DFT results

C replacing N adjacent to a N vacancy in wurtzite aluminum nitride [P63mc, no. 186] (charge +1, spin 1/2, about Cs symmetry) was studied in r²SCAN on HSE06 geometries, where its N↑ − N↓ summed over all Al atoms equals 0.63 electrons, its N↑ − N↓ summed over all C atoms equals 0.13 electrons and its N↑ − N↓ summed over all N atoms equals 0.24 electrons. C replacing Al adjacent to an Al vacancy in alpha-aluminum oxide [R-3c, no. 167] (charge +3, spin 5/2, about C1 symmetry) was studied in HSE06, where its N↑ − N↓ summed over all Al atoms equals -0.09 electrons, its N↑ − N↓ summed over all C atoms equals 0.00 electrons and its N↑ − N↓ summed over all O atoms equals 5.09 electrons. Al replacing Si adjacent to C replacing Si in alpha-quartz silica (charge 0, spin 1/2, about C1 symmetry) was studied in HSE06, where its N↑ − N↓ summed over all Al atoms equals 0.00 electrons, its N↑ − N↓ summed over all C atoms equals 0.00 electrons, its N↑ − N↓ summed over all O atoms equals 1.00 electrons and its N↑ − N↓ summed over all Si atoms equals 0.00 electrons. Al on La's site in hexagonal La2O3 [P-3m1] (charge +1, spin 1/2, about Cs symmetry) was studied in HSE06, where its N↑ − N↓ summed over all Al atoms equals 0.00 electrons, its N↑ − N↓ summed over all La atoms equals -0.01 electrons and its N↑ − N↓ summed over all O atoms equals 1.01 electrons. Within PBEsol on HSE06 geometries, Al replacing Hf adjacent to N replacing O in monoclinic hafnia [P21/c, no. 14] (charge +1, spin 1/2, on the O site with 3 Hf at a mean 2.08 Å, about C1 symmetry) (remark: this charge is never the stable one) is found to have a N↑ − N↓ summed over all Al atoms of 0.00 electrons, a N↑ − N↓ summed over all Hf atoms of 0.01 electrons, a N↑ − N↓ summed over all N atoms of 0.68 electrons and a N↑ − N↓ summed over all O atoms of 0.30 electrons. Al on Si's site next to a vacancy of O in Si2N2O [Cmc21] (charge 0, spin 1/2, about C1 symmetry) was studied in HSE06 (remark: this charge is never the stable one), where its N↑ − N↓ summed over all Al atoms equals 0.20 electrons, its N↑ − N↓ summed over all N atoms equals 0.30 electrons, its N↑ − N↓ summed over all O atoms equals 0.02 electrons and its N↑ − N↓ summed over all Si atoms equals 0.47 electrons. Within r²SCAN on HSE06 geometries, Al replacing In in bixbyite indium(III) oxide (charge +1, spin 1/2, on the In site with 6 O at a mean 2.19 Å, about C2 symmetry) is found to have a N↑ − N↓ summed over all Al atoms of -0.01 electrons, a N↑ − N↓ summed over all In atoms of -0.01 electrons and a N↑ − N↓ summed over all O atoms of 1.03 electrons. A substitutional Al atom adjacent to interstitial Co in diamond cubic silicon (charge 0, spin 1, about C3v symmetry) was studied in r²SCAN on HSE06 geometries, where its N↑ − N↓ summed over all Al atoms equals 0.07 electrons, its N↑ − N↓ summed over all Co atoms equals 1.62 electrons and its N↑ − N↓ summed over all Si atoms equals 0.31 electrons. Al replacing Ga adjacent to a Ga vacancy in IGZO [P2/m, no. 10] (Ga and Zn ordered in rows, charge -2, spin 1/2, about Cs symmetry) was studied in HSE06, where its N↑ − N↓ summed over all Al atoms equals -0.01 electrons, its N↑ − N↓ summed over all Ga atoms equals 0.00 electrons, its N↑ − N↓ summed over all In atoms equals 0.00 electrons, its N↑ − N↓ summed over all O atoms equals 1.01 electrons and its N↑ − N↓ summed over all Zn atoms equals 0.00 electrons. Within HSE06, Al replacing Hf adjacent to an O vacancy in ordered Hf0.5Zr0.5O2 [Pc, no. 7] (polar orthorhombic phase, Hf and Zr in alternate (001) planes, charge 0, spin 1/2, on the O site with 2 Hf and 2 Zr at a mean 2.19 Å, about C1 symmetry) is found to have a N↑ − N↓ summed over all Al atoms of 0.00 electrons, a N↑ − N↓ summed over all Hf atoms of 0.28 electrons, a N↑ − N↓ summed over all O atoms of 0.31 electrons and a N↑ − N↓ summed over all Zr atoms of 0.41 electrons.